Simulation summary

Within r²SCAN-D4/SMD//B3LYP-D4, aqueous H<sub>2</sub>O<sub>2</sub>–F⁻ oxidation of the Si–Si bond of SiHF<sub>2</sub>–SiH<sub>3</sub> as a molecular model of silicon (3 additional explicit water molecules, 1 M preassociated etchant, stepwise oxidation) (remark: this method missed its lab check; no saddle was found, so a constrained structure stands in for it) is found to have a first transition-state free energy referenced to the reactants at infinite separation (silicon–oxygen bond formation, 25 °C) of 13.9 kJ mol⁻¹.

gaseous GeH2FCl (name: chlorofluorogermane) was studied in binary-encounter-Bethe (BEB) theory on G0W0 levels//ωB97X-D3(BJ) (remark: not checked against measurements), where its electron-impact ionization rate constant (Maxwellian EEDF, T<sub>e</sub> = 2 eV) equals 9e-17 m³/s, its electron-impact ionization rate constant (Maxwellian EEDF, T<sub>e</sub> = 3 eV) equals 1e-15 m³/s, its electron-impact ionization rate constant (Maxwellian EEDF, T<sub>e</sub> = 5 eV) equals 8.3e-15 m³/s and its electron-impact ionization rate constant (Maxwellian EEDF, T<sub>e</sub> = 10 eV) equals 5e-14 m³/s.

Within optB88-vdW//rev-vdW-DF2, the reaction Al(dmap)Cl2* → Al(dmap)Cl* + Cl* on Al/Cu-terminated θ-CuAl2(101) (dmap: 1-dimethylamino-2-propoxide) (remark: the same calculation in rev-vdW-DF2 missed its lab check) is found to have an intrinsic activation energy of the surface step, from the adsorbed reactant of 0.38 eV and an E<sub>TS</sub> − E(gas-phase reactant) of -1.40 eV.

gaseous MoOCl(OiPr) (name: chloro(isopropoxo)oxomolybdenum) was studied in G0W0@ωB97X-D3(BJ)//ωB97X-D3(BJ) (remark: not checked against measurements), where its IE of occupied level 25, numbered from the top with degenerate levels merged equals 24.6 eV, its IE of occupied level 26, numbered from the top with degenerate levels merged equals 25.0 eV, its IE of occupied level 27, numbered from the top with degenerate levels merged equals 27.7 eV, its IE of occupied level 28, numbered from the top with degenerate levels merged equals 28.3 eV and its IE of occupied level 29, numbered from the top with degenerate levels merged equals 30.9 eV.

An O atom (bonded to 1 In, 2 Ga and 1 Zn; 3.22 Å from the defect) at interstitial H (charge +1; as a hydroxyl; nearest metals Zn at 2.4 Å, In at 2.6 Å, In at 2.7 Å, Zn at 2.9 Å and Zn at 3.0 Å) in a-InGaZnO (In:Ga:Zn = 1:1:2) was studied in DFT (r2SCAN) (remark: not checked against measurements; a learned potential made the glass; without the cell's charged background, about 0.2 eV higher per unit of positive charge; with the core hole its sign may differ), where its initial-state O 1s core-level shift (CLS) from the mean O binding energy in the defect-free film equals 0.80 eV and its ΔE<sub>B</sub>(O 1s, initial state) with respect to the same site in the defect-free cell equals 0.03 eV.

Within r²SCAN with HSE06 band edges, N on the As site in Al<sub>8</sub>SbAs<sub>7</sub> [F-43m] (ordered alloy, 24g site, 4 Al nearest neighbours at a mean 2.47 Å, under the growth conditions most favourable to the defect, Δμ_N = -2.71 eV, Δμ_As = -0.71 eV) (remark: the defect may not keep this charge in a larger cell; not checked against measurements) is found to have a formation energy E<sub>f</sub> of the defect with charge -1 for a Fermi level at the top of the valence band of 4.24 eV and a formation energy E<sub>f</sub> of the defect with charge -2 for a Fermi level at the top of the valence band of 6.35 eV.

Au on the Si site in 3C-SiC (3C polytype, charge +2, spin 1/2, about C3v symmetry, nucleus: C with 3 Si at 1.88 Å and 1 Au at 2.10 Å, with the most spin) was studied in hybrid DFT (HSE06), where its carbon-13 contact hyperfine coupling equals 38.2 MHz, its b(¹³C) (where A∥ = a + 2b) equals 36.3 MHz, its ∫(ρ↑ − ρ↓) dV over the atom's Voronoi cell equals 0.370 electrons, its s-orbital spin population in the atom's PAW sphere equals 0.012 electrons and its l = 1 component of the spin population in the atom's PAW sphere equals 0.202 electrons.

Within binary-encounter-Bethe (BEB) theory on G0W0 levels//ωB97X-D3(BJ), gaseous AlMe(OSiMe3) (name: methyl(trimethylsiloxo)aluminium) (remark: not checked against measurements) is found to have an electron-impact total ionization cross section (TICS) at 50 eV of 20.5 Å², an electron-impact total ionization cross section (TICS) at 70 eV of 21.2 Å², an electron-impact total ionization cross section (TICS) at 100 eV of 20.3 Å², an electron-impact total ionization cross section (TICS) at 200 eV of 15.8 Å², an electron-impact total ionization cross section (TICS) at 500 eV of 9.07 Å² and an electron-impact total ionization cross section (TICS) at 1000 eV of 5.45 Å².

Within PBEsol ΔSCF on r²SCAN geometries, a pair made of Na on the Zn site and In on the Zn site in ZnO (charge 0, atom: O with 2 Zn at 1.95 Å, 1 In at 2.02 Å and 1 Na at 2.21 Å, 2.0 Å from the defect) (remark: such values missed their lab check) is found to have an O 1s binding energy shift with respect to the pristine bulk of -0.17 eV.

Within BEEF-vdW on rev-vdW-DF2 geometries, an ordered monolayer of the phosphonic acid C10H6F17O3P (R-PO(OH)2 → RPO3H* + ½ H2, R = 1H,1H,2H,2H-perfluorodecyl) on bare Ti(0001) (3.37 molecules per nm², 1 per cell) (remark: not checked against measurements; r2SCAN+rVV10's magnetism here may be an artefact; a packing with broken molecules is lower, so the layer may not last; without spin, though the layer may be magnetic) is found to have a grafting energy per molecule from the vapour onto the ungrafted surface (favourable when negative) of -4.36 eV.

Within HSE06 on r²SCAN geometries, an O atom (bonded to 1 Ga and 2 Zn; 3.08 Å from the defect) at an O vacancy holding one H (charge +1; as H on metal; the missing O was bonded to 2 Ga and 1 Zn; nearest metals Ga at 1.9 Å, Zn at 2.0 Å, Ga at 2.5 Å, Ga at 2.5 Å and Zn at 3.5 Å) in amorphous ternary oxide containing gallium and zinc in a mole ratio of 2 to 1 (remark: such values missed their lab check; a learned potential made the glass; includes a lasting rearrangement of the glass) is found to have a C_Q(¹⁷O) of 4.11 MHz.

Within RPBE on r²SCAN geometries, Al migration by the vacancy mechanism in NbB2 [P6/mmm] (on Nb's site, paired with a vacancy of Nb) (remark: the same calculation in r2SCAN missed its lab check) is found to have an activation energy of diffusion at a fixed vacancy concentration of 4.95 eV.

the elementary step Ir(CH<sub>2</sub>CHCH<sub>2</sub>)(CO)<sub>3</sub>* → Ir(CO)<sub>3</sub>* + CH<sub>2</sub>CHCH<sub>2</sub>* on Ir(111) at an O precoverage of 7.4 nm⁻² (1.61 nm² of surface per periodic cell) was studied in harmonic transition-state theory on rev-vdW-DF2 (remark: this method missed its lab check on clean surfaces' barriers; a ligand is bound by another atom than usual; an adsorbed state may be short-lived; the barrier may be far too high, as the path may not begin at the reactant's lowest pose; a lower path, on which other bonds change too, may exist; may be too fast, as any rise to the separated fragments isn't counted), where its base-10 logarithm of the forward reaction rate constant in s⁻¹ at 200 °C equals -4.4, its base-10 logarithm of the forward reaction rate constant in s⁻¹ at 300 °C equals -1.5 and its base-10 logarithm of the forward reaction rate constant in s⁻¹ at 400 °C equals 0.6.

An O atom (neighbours Ga at 1.91 Å (which has 4 O), Zn at 2.06 Å (3 O), Ga at 2.08 Å (5 O), In at 2.16 Å (5 O); 2.48 Å from the defect) at interstitial H (charge -1; as H on metal; nearest metals Zn at 1.6 Å, Ga at 1.8 Å, Ga at 2.4 Å, Ga at 2.8 Å and Ga at 2.9 Å) in amorphous In-Ga-Zn oxide (In:Ga:Zn = 1:4:1) was studied in LAK on r²SCAN geometries (remark: such values missed their lab check; a learned potential made the glass; usually not the lowest form at this charge; includes a lasting rearrangement of the glass), where its C_Q(¹⁷O) equals -1.67 MHz and its η (EFG) equals 0.20.

A pair made of Na on the Mg site and Ga on the Mg site in MgO (charge -1, spin 1/2, about C2v symmetry, nucleus: Mg with 6 O at 2.07 to 2.14 Å, 4.15 Å from the atom with the most spin, mean of 2 alike) was studied in r²SCAN on HSE06 geometries (remark: this charge is never the stable one; the isotropic part lacks core polarization), where its ²⁵Mg isotropic hyperfine coupling constant equals -6.93 MHz and its b(²⁵Mg) = (A∥ − a)/2 equals -0.32 MHz.

Within LAK on r²SCAN geometries, a Zn atom (neighbours O at 1.97, 2.00 and 2.06 Å; H at 1.63 Å; nearest metal Zn at 2.89 Å; 1.63 Å from the defect) at an O vacancy with one H 3.4 Å away (charge -1; as H on metal; the missing O was bonded to 4 Zn; the metals nearest to the vacant site are In at 1.8 Å, Zn at 1.9 Å, Zn at 1.9 Å, Zn at 2.7 Å and Zn at 3.1 Å) in amorphous ternary oxide containing indium and zinc in a mole ratio of 1 to 3 (remark: such values missed their lab check; a learned potential made the glass; it may ionize in a larger cell; metals trap two of the electrons, and in HSE06 such forms are almost never as stable as charge +1; the sign means little, as η is near 1) is found to have a ⁶⁷Zn quadrupole coupling constant (C_Q) of -18.0 MHz and a η (EFG) of 0.98.

Within optB88-vdW//rev-vdW-DF2, H<sub>2</sub>O* → OH* + H* on Rh(211) at an hfac precoverage of 1.7 nm⁻² (1.78 nm² cell, hfac: hexafluoroacetylacetonate) (remark: the same calculation in rev-vdW-DF2 missed its lab check on clean surfaces' barriers; the layer has a lower arrangement that the search missed; counts from the reactant's rearranged layer; the search may have missed a lower arrangement of the layer; the clean surface's cell may differ in width) is found to have a TS energy shift, covered minus clean surface, gas-referenced of 0.00 eV.

Within harmonic transition-state theory on rev-vdW-DF2, the splitting of CCHCHCCHC* into CHCHCCHC* + C* on Mo/Si mixed-terminated MoSi<sub>2</sub>(110) (tetragonal phase) (remark: this method missed its lab check on barriers; the barrier may be too low, as DFT didn't follow the whole path) is found to have a base-10 logarithm of the forward reaction rate constant in s⁻¹ at 200 °C of -2.8, a base-10 logarithm of the forward reaction rate constant in s⁻¹ at 300 °C of 0.0, a base-10 logarithm of the forward reaction rate constant in s⁻¹ at 400 °C of 1.9 and a log10 of the reverse rate constant in s⁻¹ at 300 °C, per site at unit coverages of 3.4.

An O atom (of a hydroxyl; neighbours Zn at 2.01 Å (which has 4 O), Zn at 2.10 Å (5 O), Zn at 2.11 Å (4 O); H at 0.974 Å; 0.97 Å from the defect) at interstitial H (charge -1; as a hydroxyl; nearest metals Zn at 2.4 Å, Zn at 2.4 Å, Zn at 2.6 Å, Zn at 2.8 Å and In at 2.9 Å) in amorphous ternary oxide containing indium and zinc in a mole ratio of 1 to 5 was studied in DFT (r2SCAN) (remark: not checked against measurements; a learned potential made the glass; it may ionize in a larger cell; metals trap two of the electrons, and in HSE06 such forms are almost never as stable as charge +1; without the cell's charged background, about 0.2 eV higher per unit of positive charge; with the core hole its sign may differ), where its initial-state O 1s core-level shift (CLS) from the mean O binding energy in the defect-free film equals 0.99 eV and its ΔE<sub>B</sub>(O 1s, initial state) with respect to the same site in the defect-free cell equals 1.11 eV.

Within harmonic transition-state theory on r²SCAN+rVV10//rev-vdW-DF2, the reaction Ru(PhEt)(chd)* → Ru(chd)* + PhEt* on Ru(10-15) precovered with 11.8 H per nm² (1.69 nm² cell, PhEt: ethylbenzene, chd: 1,3-cyclohexadiene) (remark: the same calculation in rev-vdW-DF2 missed its lab check on clean surfaces' barriers; an adsorbate's ring lies on the surface, and has nearly left its metal; the barrier may be too high, as the path starts above the reactants' lowest state; may be too fast, as any rise to the separated fragments isn't counted) is found to have a base-10 logarithm of the forward reaction rate constant in s⁻¹ at 200 °C of 7.0, a base-10 logarithm of the forward reaction rate constant in s⁻¹ at 300 °C of 8.1 and a base-10 logarithm of the forward reaction rate constant in s⁻¹ at 400 °C of 8.8.

A self-supporting film (orientation (10-10), thickness 2.99 nm) of Pt<sub>2</sub>Al<sub>3</sub> [P-3m1] (25-layer slab, Al-terminated on both sides) was studied in RPBE on rescaled r²SCAN geometries (remark: not checked against measurements), where its energy ΔE above the bulk crystal at T = 0 K with Al metal as the reservoir for atoms in excess of stoichiometry equals 0.078 eV atom⁻¹ and its nominal-area surface energy γ (0 K, excess atoms at the chemical potential of bulk Al metal) equals 1.14 J m-2.

A pair made of Ti on the Hf site and C on the O site in HfZrO<sub>4</sub> [Pc] (alloy with ordered site occupancies, energetically preferred defect structure taken separately for each charge) was studied in hybrid DFT (HSE06) (remark: not checked against measurements), where its change in defect formation energy at -1.5% volumetric strain under hydrostatic deformation, charge state -2, Fermi level at the VBM equals 83 meV, its change in defect formation energy at +1.5% volumetric strain under hydrostatic deformation, charge state -2, Fermi level at the VBM equals -91 meV, its E<sub>form</sub>(ε<sub>biax</sub> = -2%) − E<sub>form</sub>(ε<sub>biax</sub> = 0), (001) plane, q = -2, E<sub>F</sub> = E<sub>V</sub> equals 34 meV, its E<sub>form</sub>(ε<sub>biax</sub> = +2%) − E<sub>form</sub>(ε<sub>biax</sub> = 0), (001) plane, q = -2, E<sub>F</sub> = E<sub>V</sub> equals -145 meV, its strain-induced shift in formation energy for charge state q = -2 with E<sub>F</sub> at the valence band maximum, uniaxial stress along [100], ε = -1% equals -26 meV and its strain-induced shift in formation energy for charge state q = -2 with E<sub>F</sub> at the valence band maximum, uniaxial stress along [100], ε = +1% equals 12 meV.

Within optB88-vdW//rev-vdW-DF2, the reaction SiH4* + F* → SiH3* + HF* on Si-terminated IrSi(011) (axes b < a < c) precovered with 5.1 F per nm² (1.57 nm² of surface per periodic cell) (remark: the same calculation in rev-vdW-DF2 missed its lab check on clean surfaces' barriers; the barrier may be too high, as the path starts above the reactants' lowest state; DFT didn't follow the whole path; the clean surface's value is doubtful) is found to have a TS energy shift, covered minus clean surface, gas-referenced of 0.42 eV.

Within r²SCAN+rVV10 with HSE06 band edges, interstitial Mn in 2H-MoSe2 [P63/mmc] (in the growth that favours it most, with chemical potentials relative to the elements of -0.85 eV for Mn) (remark: a lower state may be missing; not checked against measurements) is found to have a formation energy E<sub>f</sub> of the defect with charge +2 for a Fermi level at the top of the valence band of 0.59 eV, a formation energy E<sub>f</sub> of the defect with charge +1 for a Fermi level at the top of the valence band of 1.53 eV, a formation energy E<sub>f</sub> of the defect with charge 0 for a Fermi level at the top of the valence band of 2.77 eV, a formation energy E<sub>f</sub> of the defect with charge -1 for a Fermi level at the top of the valence band of 4.04 eV and an E<sub>form</sub> (E<sub>F</sub> at midgap) of 1.98 eV.